DFT results

rhombohedral ordered Sc0.5Ga0.5N [R-3m], +1% biaxial strain in the (0001) plane; DFT-PBEsol; wavenumber of the lowest-lying optical phonon at the Brillouin zone centre (negative if imaginary): 131.8 cm⁻¹; orientationally averaged electronic relative permittivity ε_r,∞: 9.077
MnS [R-3m], -1.2% biaxial strain in the (0001) plane; DFT (LDA); maximum atom-resolved spin moment: 4.343 μB [experiment: unstrained MnS (α, Fm-3m): ordered moment = 5 μB (for Mn, low temperature, neutron diffraction)]
monoclinic Ti2WNiSi4 [Pm], -2.4% biaxial strain in the (001) plane; DFT-PBEsol; computed E_g: 0.0 eV
orthorhombic Hf3GeO8 [Pmm2]; HSE06@PBE; computed lowest direct band-gap energy E_dir: 3.639 eV
CdCl2, sheet, +0.8% biaxial strain in its plane; DFT-PBEsol; E_strain: 0.310 meV/atom; average in-plane stress σ_2D (+ tensile, − compressive): 0.320 N/m
monoclinic Y2ScBN4 [Cm]; HSEsol; computed lowest direct band-gap energy E_dir: 2.826 eV
Sc4AlN5 [R-3m]; MACE-MPA-0+D3(BJ) (machine-learned potential); elastic tensor component C44: 155.8 GPa; Poisson's ratio (Voigt–Reuss–Hill average): 0.207; longitudinal wave speed c_L in a polycrystal: 10.10 km/s; isotropic aggregate V_S: 6.135 km/s; Debye temperature (elastic): 918.1 K
trigonal TiMoSe3Te [P3m1]; PBE+rVV10L; computed E_g: 0.0 eV
monoclinic ordered In0.875Al0.125N [Pm], -1% biaxial strain in the (001) plane; rSCAN; computed E_g: 0.4 eV
As3Ga2AlN6 [Cm]; SevenNet-l3i5+D3(BJ) (machine-learned potential); wavenumber of the lowest-lying optical phonon at the Brillouin zone centre (negative if imaginary): 88.58 cm⁻¹
orthorhombic ordered K0.5Rb1.5NiO2 [Amm2], +1.2% biaxial strain in the (001) plane; DFT-HSE06 (remark: doubtful: it includes the strain energy of another functional's geometry); E_strain: 2.609 meV/atom
CsTlCl3 [Fm-3m], -1% uniaxial strain along [110]; PET-OMAD-S (machine-learned potential); volume: 34 Å³/atom
CoPt2Ni3 [Cm], +2.4% biaxial strain in the (100) plane; EAM (force field); E_strain: 5.793 meV/atom; mean biaxial stress (tension positive): 2.974 GPa
Ga6Al2NP7 [Pm]; DFT-PBE; effective mass of electrons: 0.15 mₑ
trigonal Cs4BiTaBr12 [P-3m1]; HSEsol; computed lowest direct band-gap energy E_dir: 1.892 eV
ZrS2, sheet, -0.75% biaxial strain in its plane; DFT (LDA) (remark: without LO-TO splitting); ω_max(Γ): 351 cm⁻¹